{"formula": "Al1 Cr1", "sg": "#221", "xc": "r²SCAN", "volume [Å³/atom]": 14.5}